DFT results

SiO$_2$(101) (α-cristobalite, 4.9 single silanols/nm²), band of the rock of CH3 bonded to N (mixed with the antisymmetric N-C stretch of CH3 bonded to N; the 2nd highest in wavenumber of 3 such; one mode per cell) at the reacting site before the step O-Hf(C5H5)(NMe2)(OH)* + H2O → O-Hf(C5H5)(OH)2* + HNMe2 (earlier: HfCp(NMe2)3 binds at O-H and loses NMe2 as HNMe2, then H2O replaces the grafted group's NMe2 with OH, releasing HNMe2), in-plane cell area of 1.6 nm² by DFT-PBEsol (remark: not checked against measurements; rough, from few k-points) → infrared intensity (per cell, summed over both in-plane directions) 1.4 km/mol